Simulation summary

crystal; symmetry; system; method; remark; result
TiTaSi2 (titanium tantalum silicide); Immm; (100) slab, 5.4 Å film; GGA-PBE; doubtful; density of states within about 0.2 eV of the Fermi energy 0.832 states/eV per atom
Y-Ga compound YGa2; -; film, in (11-20) orientation,, about 13 Å thick, with Si for the outermost Ga; r²SCAN; -; density of states within about 0.2 eV of the Fermi energy 0.424 states/eV per atom
LaPt2GeSi; P4/nmm; (100) surface, 4.4 Å film; GGA-PBE; -; density of states within about 0.2 eV of the Fermi energy 0.748 states/eV per atom
omega-titanium; -; -; GGA-PBEsol; -; "density of states within about 0.2 eV of the Fermi energy 0.963 states/eV per atom; ⟨vF⟩ 2.297 10⁵ m/s"
ordered PtSn0.5Si0.5; Pmn2_1; (100) slab, 3.6 Å film; GGA-PBEsol; doubtful; density of states within about 0.2 eV of the Fermi energy 0.621 states/eV per atom
Co-Fe compound CoFe; Cmmm; (100) slab, 4.2 Å film; GGA-PBEsol; -; "density of states within about 0.2 eV of the Fermi energy 1.389 states/eV per atom; electron spin polarization in an energy window around EF -78.49 %; highest spin moment of any atom 2.932 μB"
α-elemental bismuth; -; (11-20) slab, 11.5 Å film; DFT-LDA; doubtful; density of states within about 0.2 eV of the Fermi energy 0.112 states/eV per atom
copper indium oxide; P3m1; -; GGA-PBEsol; -; "density of states within about 0.2 eV of the Fermi energy 0.419 states/eV per atom; ⟨vF⟩ 1.904 10⁵ m/s"
Pd-Au compound PdAu3; -; film, in (111) orientation,, about 9 Å thick, with Cu for the outermost Au; GGA-PBEsol; doubtful; density of states within about 0.2 eV of the Fermi energy 0.361 states/eV per atom
HfNi2Sb; P63/mmc; (10-10) surface, 3.6 Å film; GGA-PBEsol; -; density of states within about 0.2 eV of the Fermi energy 1.047 states/eV per atom
TaPtS3Se; Pm; two-dimensional crystal, 2 layers; PBE+D3(BJ); -; density of states within about 0.2 eV of the Fermi energy 0.604 states/eV per atom
HfVS4 (hafnium vanadium sulfide); P2/m; two-dimensional crystal, 2 layers; GGA-PBE; -; "density of states within about 0.2 eV of the Fermi energy 0.459 states/eV per atom; electron spin polarization in an energy window around EF 93.05 %; highest spin moment of any atom 1.146 μB"